Within DFT (r2SCAN), Mn2OsC6N6 in P-31m, no. 162 is found to have a basal-plane hole effective mass of 2.6 mₑ and a hole mass parallel to the c-axis of 0.94 mₑ.
Within DFT (r2SCAN), scandium titanium arsenide (Sc4TiAs5) in I4/m, no. 87 is found to have a main component V_zz of the EFG tensor at Sc of 0.61 ×10²¹ V/m², a Sc-site field-gradient asymmetry parameter of 0.26, a magnitude of C_Q(Sc) of 3.24 MHz, a frequency of the uppermost Sc NQR line of 0.688 MHz, a main component V_zz of the EFG tensor at Ti of 1.73 ×10²¹ V/m² and a Ti-site field-gradient asymmetry parameter of 0.00.
Within r2SCAN+rVV10, barium uranium zirconium sulfide (Ba3UZrS6) in R-3c, no. 167 is found to have a basal-plane hole effective mass of 13 mₑ and a hole mass parallel to the c-axis of 0.37 mₑ.
strontium magnesium silicide (Sr11Mg2Si10) in C2/m, no. 12 was studied in DFT (r2SCAN), where its 46 component of the elastic stiffness tensor in Voigt notation equals 3.2 GPa.
intermetallic Ta6Nb5Ir in Immm, no. 71 was studied in DFT (r2SCAN), where its V/N equals 17.6 Å³ per atom.
intermetallic Sc3NiPd2Al3 in P-62m, no. 189 was studied in DFT (r2SCAN), where its formation enthalpy equals -0.81 eV per atom.
thallium terbium magnesium bromide (TlTbMgBr6) in P-31c, no. 163 was studied in r2SCAN+rVV10, where its formation enthalpy equals -1.71 eV per atom.
Nb6C5O in C2/m was studied in DFT (r2SCAN), where its g(E_F) equals 0.43 per eV per atom.
Within DFT (r2SCAN), Mg6In5Ge in P2/m is found to have an average Bader charge of Mg of 1.45 e, an average Bader charge of In of -1.41 e and an average Bader charge of Ge of -1.68 e.
Within DFT (r2SCAN), CrCo2InC in P4/mmm is found to have a partial DOS of Cr 3d states at E_F per eV and Cr atom of 0.94, a partial DOS of Co 3d states at E_F per eV and Co atom of 0.77, a partial DOS of In 5s states at E_F per eV and In atom of 0.025, a partial DOS of In 5p states at E_F per eV and In atom of 0.19 and a partial DOS of C 2p states at E_F per eV and C atom of 0.16.
rubidium thallium cerium selenide (Rb3TlCe2Se6) in C2/m, no. 12 was studied in r2SCAN+rVV10, where its average volume of rubidium atoms by Bader partitioning equals 29.0 Å^3, its average volume of thallium atoms by Bader partitioning equals 30.8 Å^3, its average volume of cerium atoms by Bader partitioning equals 20.1 Å^3 and its average volume of selenium atoms by Bader partitioning equals 38.7 Å^3.
LaMn4P12 in Im-3 was studied in DFT (r2SCAN), where its partial DOS of La 5d states at E_F per eV and La atom equals 0.18, its partial DOS of La 4f states at E_F per eV and La atom equals 0.069, its partial DOS of Mn 3d states at E_F per eV and Mn atom equals 0.73 and its partial DOS of P 3p states at E_F per eV and P atom equals 0.097.
Within DFT (r2SCAN), Au5Sn6 in C2/m is found to have a resistivity–mean free path product along the worst axis of 19.4 ×10⁻¹⁶ Ω m².
scandium zirconium phosphide (Sc2ZrP) in Cmcm, no. 63 was studied in DFT (r2SCAN), where its shear modulus equals 62.8 GPa, its E-modulus equals 155 GPa, its Poisson's ratio equals 0.23, its density equals 4.39 g cm⁻³, its bulk modulus under hydrostatic loading equals 95.3 GPa and its Ranganathan–Ostoja-Starzewski anisotropy index equals 0.25.
intermetallic V4Mo3Al in P4/mmm, no. 123 was studied in DFT (r2SCAN), where its nearest-neighbour V–Mo distance equals 2.62 Å and its nearest-neighbour V–Al distance equals 2.68 Å.
cesium chromium iodide (CsCrI3) in Pbcn, no. 60 was studied in r2SCAN+U+rVV10, where its B/G ratio equals 2.67, its longitudinal sound velocity equals 2.16 km s⁻¹, its shear sound velocity equals 1.08 km s⁻¹, its Debye velocity equals 1.21 km s⁻¹, its Debye temperature equals 106 K and its lower limit of lattice thermal conductivity equals 0.21 W/m-K.